Calculated properties

HfZrO4 (Cmmm), neutral Hf vacancy, 24-atom cell, from the pure elements; MACE-MPA-0 (machine-learned potential); formation energy 15.54 eV